DFT-r2SCAN run on amorphous ternary oxide containing gallium and zinc in a mole ratio of 5 to 1, 12 Zn atoms, quenched structure 3, no defects (remark: not checked against measurements; a learned potential made the glass) finished: mean initial-state ΔEB(Zn 1s) for the 7 sites with Zn–O coordination number 4 (zero at the mean of all Zn sites) = -0.02 eV, mean initial-state ΔEB(Zn 1s) for the 4 sites with Zn–O coordination number 5 (zero at the mean of all Zn sites) = 0.01 eV